When orthorhombic Ca6Ag5Au (space group Cmmm, No. 65) is calculated with r2SCAN meta-GGA, the mean Bader charge on calcium atoms is 1.34 e, the mean Bader charge on silver atoms is -1.28 e and the mean Bader charge on gold atoms is -1.68 e.

When ScCrRu2C (space group P4/mmm) is calculated with r2SCAN meta-GGA, the mean Bader charge on scandium atoms is 1.56 e, the mean Bader charge on chromium atoms is 0.73 e, the mean Bader charge on ruthenium atoms is -0.49 e and the mean Bader charge on carbon atoms is -1.32 e.

We ran r2SCAN meta-GGA on tetragonal Na2H2S (space group I4/mmm, No. 139) and found that its mean Bader charge on sodium atoms is 0.84 e, its mean Bader charge on hydrogen atoms is -0.05 e and its mean Bader charge on sulfur atoms is -1.59 e.

We ran r2SCAN meta-GGA on LaPd3Ga (space group Imma) and found that its mean Bader charge on lanthanum atoms is 1.65 e, its mean Bader charge on palladium atoms is -0.65 e and its mean Bader charge on gallium atoms is 0.30 e.

When orthorhombic Ba4Pd3Zn (space group Pmm2, No. 25) is calculated with r2SCAN meta-GGA, the mean Bader charge on barium atoms is 1.11 e, the mean Bader charge on palladium atoms is -1.26 e and the mean Bader charge on zinc atoms is -0.68 e.

When hexagonal Nb6NiSn2 (space group P-62m, No. 189) is calculated with r2SCAN meta-GGA, the mean Bader charge on niobium atoms is 0.61 e, the mean Bader charge on nickel atoms is -1.48 e and the mean Bader charge on tin atoms is -1.09 e.

We ran r2SCAN meta-GGA on tetragonal SrRh2P4 (space group I4/mmm, No. 139) and found that its mean Bader charge on strontium atoms is 1.48 e, its mean Bader charge on rhodium atoms is -0.30 e and its mean Bader charge on phosphorus atoms is -0.22 e.

We ran r2SCAN meta-GGA on tetragonal Li2AgIn8 (space group P4/mmm, No. 123) and found that its mean Bader charge on lithium atoms is 0.88 e, its mean Bader charge on silver atoms is -0.54 e and its mean Bader charge on indium atoms is -0.15 e.

When orthorhombic Rh4Pd (space group Immm, No. 71) is calculated with r2SCAN meta-GGA, the mean Bader charge on rhodium atoms is 0.02 e and the mean Bader charge on palladium atoms is -0.07 e.

We ran r2SCAN meta-GGA on rock-salt TmAs and found that its mean Bader charge on thulium atoms is 1.77 e and its mean Bader charge on arsenic atoms is -1.77 e.

When orthorhombic MgHfTi (space group Cmcm, No. 63) is calculated with r2SCAN meta-GGA, the mean Bader charge on magnesium atoms is 1.13 e, the mean Bader charge on hafnium atoms is -1.23 e and the mean Bader charge on titanium atoms is 0.10 e.

When Zr2RuPd (space group P4/mmm) is calculated with r2SCAN meta-GGA, the mean Bader charge on zirconium atoms is 1.53 e, the mean Bader charge on ruthenium atoms is -1.63 e and the mean Bader charge on palladium atoms is -1.43 e.

When orthorhombic CaMn2C2 (space group Fddd, No. 70) is calculated with r2SCAN meta-GGA, the mean Bader charge on calcium atoms is 1.38 e, the mean Bader charge on manganese atoms is 0.87 e and the mean Bader charge on carbon atoms is -1.56 e.

We ran r2SCAN meta-GGA on orthorhombic CsP4N7 (space group Pnma, No. 62) and found that its mean Bader charge on cesium atoms is 0.85 e, its mean Bader charge on phosphorus atoms is 3.65 e and its mean Bader charge on nitrogen atoms is -2.20 e.

We ran r2SCAN meta-GGA on monoclinic LaIrO4 (space group P2_1/c, No. 14) and found that its mean Bader charge on lanthanum atoms is 2.21 e, its mean Bader charge on iridium atoms is 2.06 e and its mean Bader charge on oxygen atoms is -1.07 e.

When monoclinic La2TaMoN5 (space group P2_1, No. 4) is calculated with r2SCAN meta-GGA, the mean Bader charge on lanthanum atoms is 1.91 e, the mean Bader charge on tantalum atoms is 2.34 e, the mean Bader charge on molybdenum atoms is 1.81 e and the mean Bader charge on nitrogen atoms is -1.59 e.

When CsTlF2 (space group C2/m) is calculated with r2SCAN meta-GGA, the mean Bader charge on cesium atoms is 0.89 e, the mean Bader charge on thallium atoms is 0.78 e and the mean Bader charge on fluorine atoms is -0.83 e.

We ran r2SCAN meta-GGA on hexagonal Ti4RhC2Se (space group P-6m2, No. 187) and found that its mean Bader charge on titanium atoms is 1.60 e, its mean Bader charge on rhodium atoms is -1.17 e, its mean Bader charge on carbon atoms is -2.03 e and its mean Bader charge on selenium atoms is -1.15 e.

When cubic RhIrCuSn (space group F-43m, No. 216) is calculated with r2SCAN meta-GGA, the mean Bader charge on rhodium atoms is -0.42 e, the mean Bader charge on iridium atoms is -0.84 e, the mean Bader charge on copper atoms is 0.28 e and the mean Bader charge on tin atoms is 0.97 e.

We ran r²SCAN+U on monoclinic Y2CuFeO6 (space group P2_1/c, No. 14) and found that its mean Bader charge on yttrium atoms is 2.25 e, its mean Bader charge on copper atoms is 1.21 e, its mean Bader charge on iron atoms is 1.92 e and its mean Bader charge on oxygen atoms is -1.27 e.

We ran r2SCAN meta-GGA on TiRhZnIn (space group F-43m) and found that its mean Bader charge on titanium atoms is 1.34 e, its mean Bader charge on rhodium atoms is -1.40 e, its mean Bader charge on zinc atoms is -0.14 e and its mean Bader charge on indium atoms is 0.20 e.

When tetragonal MgMnCu4Ga2 (space group P4/mmm, No. 123) is calculated with r2SCAN meta-GGA, the mean Bader charge on magnesium atoms is 1.60 e, the mean Bader charge on manganese atoms is 0.67 e, the mean Bader charge on copper atoms is -0.50 e and the mean Bader charge on gallium atoms is -0.15 e.

When LiPdF6 (space group R-3) is calculated with r2SCAN meta-GGA, the mean Bader charge on lithium atoms is 0.93 e, the mean Bader charge on palladium atoms is 2.09 e and the mean Bader charge on fluorine atoms is -0.50 e.

We ran r²SCAN+rVV10 on monoclinic KLiBaBr4 (space group P2_1/m, No. 11) and found that its mean Bader charge on potassium atoms is 0.85 e, its mean Bader charge on lithium atoms is 0.89 e, its mean Bader charge on barium atoms is 1.58 e and its mean Bader charge on bromine atoms is -0.83 e.

We ran r2SCAN meta-GGA on monoclinic Ta3NbC (space group C2/m, No. 12) and found that its mean Bader charge on tantalum atoms is 0.62 e, its mean Bader charge on niobium atoms is 0.11 e and its mean Bader charge on carbon atoms is -1.96 e.

We ran r²SCAN+rVV10 on monoclinic MnPd2Te6 (space group C2/m, No. 12) and found that its mean Bader charge on manganese atoms is 0.86 e, its mean Bader charge on palladium atoms is -0.15 e and its mean Bader charge on tellurium atoms is -0.09 e.

When monoclinic Sr2Ge2Si (space group C2/m, No. 12) is calculated with r2SCAN meta-GGA, the mean Bader charge on strontium atoms is 1.33 e, the mean Bader charge on germanium atoms is -0.99 e and the mean Bader charge on silicon atoms is -0.69 e.

We ran r2SCAN meta-GGA on tetragonal Sc2MgGaC (space group P4/mmm, No. 123) and found that its mean Bader charge on scandium atoms is 1.57 e, its mean Bader charge on magnesium atoms is 1.58 e, its mean Bader charge on gallium atoms is -2.14 e and its mean Bader charge on carbon atoms is -2.57 e.

When C13H9AuCl3N (space group P-1) is calculated with r²SCAN+rVV10, the mean Bader charge on nitrogen atoms is -1.24 e, the mean Bader charge on hydrogen atoms is 0.09 e, the mean Bader charge on gold atoms is 0.87 e, the mean Bader charge on carbon atoms is 0.06 e and the mean Bader charge on chlorine atoms is -0.41 e.

We ran r2SCAN meta-GGA on Ca2ScHfO6 (space group P21/c) and found that its mean Bader charge on calcium atoms is 1.60 e, its mean Bader charge on scandium atoms is 2.10 e, its mean Bader charge on hafnium atoms is 2.66 e and its mean Bader charge on oxygen atoms is -1.33 e.

When orthorhombic MgIr2Si (space group Cmcm, No. 63) is calculated with r2SCAN meta-GGA, the mean Bader charge on magnesium atoms is 1.63 e, the mean Bader charge on iridium atoms is -1.44 e and the mean Bader charge on silicon atoms is 1.25 e.

When monoclinic K3Na2RhF9 (space group C2/m, No. 12) is calculated with r2SCAN meta-GGA, the mean Bader charge on potassium atoms is 0.90 e, the mean Bader charge on sodium atoms is 0.90 e, the mean Bader charge on rhodium atoms is 2.01 e and the mean Bader charge on fluorine atoms is -0.72 e.